gaseous MoF5(NiPr2)⁺, doublet, cation of: (diisopropylamido)pentafluoromolybdenum by ωB97X-D3(BJ) (remark: the ion is at best metastable) -> largest F–Mo–N bond angle 175 °